Simulation summary

[MACE-MPA-0 (machine-learned potential)] ScLaY₂Si₄O₁₄ in C2, monoclinic: bulk modulus = 128 GPa
[DFT-PBEsol] Al₂NP in R3m, rhombohedral: bulk modulus = 99 GPa